Simulation summary

## Y2PtGe3 (P6/mmm)
r²SCAN+rVV10 results
density ρ: 8.00 g/cm3
energy above the lowest-energy combination of other phases: 11 meV/atom
cohesive energy per atom: 5.47 eV atom⁻¹
density of states at the Fermi level: 0.32 per eV per atom

## Rb2CoFeS4 (C2)
DFT-r2SCAN results
density ρ: 3.21 g/cm3
energy above the lowest-energy combination of other phases: 10 meV/atom
cohesive energy per atom: 3.78 eV atom⁻¹
density of states at the Fermi level: 0.16 per eV per atom